At the r²SCAN+rVV10 level, Rb3LiSc2Cl9 (P-3m1) shows a nearest neighbours (Sc–Cl) of 2.48 Å, a nearest neighbours (Li–Cl) of 2.53 Å and a nearest neighbours (Rb–Cl) of 3.50 Å.
According to r2SCAN, Gd2Sc2Si2C (I4/mmm) has a nearest neighbours (Sc–C) of 2.20 Å, a nearest neighbours (Gd–C) of 2.51 Å and a nearest neighbours (Sc–Si) of 2.96 Å.